Simulation summary

According to DFT (PBEsol), orthorhombic ordered CoS0.25Se0.75 (Pmn2_1) has an electronic DOS in a window of about ±0.4 eV centered on the Fermi energy of 0.679 states/eV per atom. At the HSE06 hybrid DFT level, NaBaHgBi (F-43m) (remark: doubtful) shows a directionally averaged hole effective mass (harmonic mean) of 0.217 mₑ.